First-principles data

At the RPBE level, oxygen solute at the Σ9 (114)[1-10] coincidence-site-lattice symmetric tilt boundary in bcc molybdenum (areal solute density 1/0.84 nm⁻²) (remark: only its sign in r2SCAN was checked against measurements) shows a Rice-Wang change in cleavage work per impurity atom (negative when embrittling), impurity at its minimum-energy site on either cleaved surface of -1.81 eV.

According to HSE06 on r2SCAN geometries, an In atom (bonded to 6 O; 3.58 Å from the defect) at interstitial H (charge -1; as H on metal; nearest metals In at 1.9 Å, In at 2.0 Å, In at 2.8 Å, In at 2.8 Å and In at 3.3 Å) in am-In2O3 (remark: such values missed their lab check, which had only other elements; a learned potential made the glass; usually not the lowest form at this charge) has a quadrupole coupling constant C_Q of ¹¹⁵In of 259 MHz.

At the ωB97M-V//r2SCAN+rVV10 level, tricarbonyl(trimethylenemethane)ruthenium adsorbed on a full inhibitor layer of acetylacetone (enol) (bound by Hacac + OH* → C5H7O2* + H2O; 3.1 per nm²) on amorphous Ta2O5 with 4.7 OH/nm² (lateral cell area: 1.27 nm²) (remark: not checked against measurements; one patch of a glass that a learned potential made; the slab has a lower form) shows an E_ads of the molecule (negative = bound) of -0.77 eV.

At the r2SCAN + T-matrix and Boltzmann transport level, a Sb dopant on an Al site (Sb_Al) in zinc-blende AlAs (electrically neutral, 1x10^20 defects/cc) (remark: this method missed its lab check) shows an average rate of phonon scattering by defects at 0.5 THz of 0.31 ns⁻¹, an average rate of phonon scattering by defects at 1 THz of 12 ns⁻¹, an average rate of phonon scattering by defects at 1.5 THz of 410 ns⁻¹, an average rate of phonon scattering by defects at 2 THz of 100 ns⁻¹, an average rate of phonon scattering by defects at 3 THz of 80 ns⁻¹ and an average rate of phonon scattering by defects at 4 THz of 65 ns⁻¹.

At the ωB97M-V/C-PCM//B3LYP-D4 level, the aqueous cleavage of the Si-C bond of Si(CH2SiH3)2(OH)-CH2SiH3 (a cluster model of SiC or SiCO) by water (3 further explicit waters, in pure water, direct path with no adduct) (remark: this method missed its lab check) shows a largest free energy barrier at 25 °C measured from the reactants or any preceding minimum of 187.0 kJ mol⁻¹ and a log10 of the reaction rate per bond in 1/s from the Eyring equation for pure water at 25 °C of -20.0.

At the r2SCAN+rVV10//rev-vdW-DF2 level, Mo((CH3)3CN)2(N(CH3)2)2 adsorbed on Si-terminated tetragonal MoSi2(112) (remark: the same calculation in rev-vdW-DF2 missed its lab check) shows a surface binding energy of the adsorbate, Eb (negative if bound) of -3.47 eV and a formation energy w.r.t. Mo(s) + CH4(g) + NH3(g) + H2(g) of 8.53 eV.

At the ωB97M-V//r2SCAN+rVV10 level, the reaction Y* + 3 F* + HCl(g) → Y vacancy + YF2Cl(g) + HF(g) at a top Y atom (originally bonded to 3 O and 3 F) on fluorinated (111) surface of cubic bixbyite Y2O3, 3.1 F atoms/nm² (lateral cell area of 1.94 nm²) (remark: r2SCAN+rVV10 missed its lab check on which materials etch) shows a net reaction energy per atom removed of 9.00 eV.

According to HISS, a Pd dopant on a Hf site (Pd_Hf) in monoclinic HfO2 (total magnetic moment 1 μB for q = -1 and 0 μB for q = -2, metastable configuration at q = -1) (remark: a lower electronic state was found; the carrier changes its orbital on the way; the host also self-traps holes; from an extrapolated curve; such barriers missed their lab check, and real ones can be far lower) has a classical hole-capture energy barrier from the crossing of the configuration-coordinate curves, initial charge -2 of 0.41 eV.